DFT results

Compound; Case; Method; Remark; Result
near-interface V_O–Cl defect at Al2O3 on the cation-terminated In0.5Ga0.5As(001) surface; 0.1 Å into the In0.5Ga0.5As from interface 1, its upper cation-terminated (001) face against Al2O3; HSE06 hybrid DFT; "one site in one model; includes a wider rearrangement of the stack; its depth differs with its charge; not checked against measurements"; "binding energy (positive if bound) relative to a free Cl atom (charge 0 before and after) 1.62 eV; binding energy (positive if bound) relative to a free Cl atom (charge -1 before and after) 4.36 eV"
a regular Si-Si bond with added Cl near the interface of nitrided SiO2 on Si(001); 1.2 Å into the Si from interface 1; r2SCAN meta-GGA; "one site in one model; not checked against measurements"; "binding energy (positive if bound) relative to a free Cl atom (Fermi level at the VBM of Si) 2.03 eV; binding energy (positive if bound) relative to a free Cl atom (Fermi level at mid-gap of Si) 1.96 eV; binding energy (positive if bound) relative to a free Cl atom (Fermi level at the CBM of Si) 2.33 eV"
dangling bond on a Ge atom back-bonded to three Ge atoms, with Cl added, near the interface between SiO2 and Ge(001); at a depth of 1.0 Å in the Ge from interface 2; HSE06 hybrid DFT; "one site in one model; the site was built around H, so may be tight; a lower structure may be missing; not checked against measurements"; "binding energy (positive if bound) relative to a free Cl atom (charge 0 before and after) 3.12 eV; binding energy (positive if bound) relative to a free Cl atom (Fermi level at the VBM of Ge) 3.05 eV; binding energy (positive if bound) relative to a free Cl atom (Fermi level at mid-gap of Ge) 2.71 eV; binding energy (positive if bound) relative to a free Cl atom (Fermi level at the CBM of Ge) 2.38 eV"
a Ga dangling bond (backed by three N) with added Cl near the interface of SiO2 on the polar faces of Al0.25Ga0.75N; 0.6 Å into the Al0.25Ga0.75N from interface 1, the metal face, (0001), of Al0.25Ga0.75N against SiO2; HSE06 hybrid DFT; "one site in one model; the site was built around H, so may be tight; a lower structure may be missing; the passivant also bonds to other atoms; a nearby site is lower; a lower state of another sort isn't counted; not checked against measurements"; binding energy (positive if bound) relative to a free Cl atom (charge -1 before and after) 3.17 eV
(V_O + Cl) near the interface of polar-oriented GaN with overlying SiO2; amorphous SiO2 on GaN(0001) (Ga face), interface no. 1, 0.7 Å from the interface into the SiO2; r2SCAN meta-GGA; "one site in one model; includes a wider rearrangement of the stack; not checked against measurements"; "binding energy (positive if bound) relative to a free Cl atom (charge -1 before and after) 3.90 eV; binding energy (positive if bound) relative to a free Cl atom (Fermi level at the CBM of GaN) 3.61 eV"
sulfur vacancy with an added chlorine atom near the interface of amorphous HfO2 deposited on monolayer WS2; 1L-WS2 side of interface 1, defect-interface separation 1.5 Å; r2SCAN+rVV10; "one site in one model; includes a wider rearrangement of the stack; not checked against measurements"; binding energy (positive if bound) relative to a free Cl atom (charge 0 before and after) 3.10 eV
regular Si-Si bond near the Si4O5N2/Si(001) interface with an Cl atom added; at a depth of 1.0 Å in the Si from interface 1; HSE06 hybrid DFT; "one site in one model; the passivant doesn't stay bonded at the defect; not checked against measurements"; binding energy (positive if bound) relative to a free Cl atom (Fermi level at the CBM of Si) 2.32 eV
an In dangling bond (backed by two P and one O) with added Cl near the interface of HfO2 on In-terminated InP(001); 1.0 Å into the InP from interface 2, the lower cation-terminated (001) face of InP against HfO2; r2SCAN meta-GGA; "one site in one model; the site was built around H, so may be tight; a lower structure may be missing; the passivant also bonds to other atoms; not checked against measurements"; "binding energy (positive if bound) relative to a free Cl atom (Fermi level at the VBM of InP) 2.51 eV; binding energy (positive if bound) relative to a free Cl atom (Fermi level at mid-gap of InP) 2.70 eV; binding energy (positive if bound) relative to a free Cl atom (Fermi level at the CBM of InP) 3.20 eV"